Computed values

antipolar orthorhombic (Pbca) HfO2 with Ba on 6.25% of the cation sites and compensating vacancies on 3.12% of the O sites, clamped to the polar phase's (111) plane at +2% biaxial strain, in its own lowest orientation, one quasi-random Hf30Ba2O62 cell | r²SCAN+rVV10 | Q_Bader(Ba), mean 1.54 e | Q_Bader(Hf), mean 2.72 e | Q_Bader(O), mean -1.37 e